Computed values

- Si(001)-(2×1) with all other surface sites capped by Br, reaction SiH4(g) → SiH3* + H* (dissociative adsorption) at the two atoms of one dimer (bare Si and bare Si), surface supercell of 2.36 nm²: HSE06-D3(BJ)//r²SCAN+rVV10 with a ωB97M-V cluster correction (remark: not checked against measurements) adsorption energy of the reactant before it reacts (negative values mean binding) -0.64 eV, reaction energy relative to the separated reactants -2.42 eV
- MeCHO adsorbed on hydroxylated anatase TiO2(001), with 4.7 terminal OH per nm², molecularly adsorbed at 0.78 per nm²: ωB97M-V//r²SCAN+rVV10 (remark: not checked against measurements; the real surface's reconstruction is left out; at best metastable, as a reacted form is lower in r2SCAN+rVV10) adsorption energy (negative if bound) -0.71 eV